r²SCAN gives CuMnS2 [Pnma, No. 62] a bulk modulus of 74 GPa.